Computed values

Cu3AsTe4 (space group I-42m), +1% uniaxial strain along [100] by HISS -> density of states within about 0.2 eV of the Fermi energy 0.087 states/eV per atom
In2Ga2N3As (space group No. 25), ε_biax = +3.6% in the (010) plane by AM05 -> density of states within about 0.2 eV of the Fermi energy 0.152 states/eV per atom
full-Heusler Co2MnGa, +4.5% strain applied along the [111] axis by LDA -> density of states within about 0.2 eV of the Fermi energy 0.547 states/eV per atom, average v_F 1.825 10⁵ m/s, spin polarization P close to the Fermi level 83.08 %, highest spin moment of any atom 2.540 μB, energy relative to the unstrained structure 23.51 meV/atom, uniaxial stress (+ tensile, − compressive) 14.76 GPa [measured: unstrained Co2MnGa (L21, Fm-3m): ordered moment 3 μB (for Mn)]
ordered Ru2Ge0.5Si0.5 (space group No. 123) by r²SCAN -> density of states within about 0.2 eV of the Fermi energy 1.206 states/eV per atom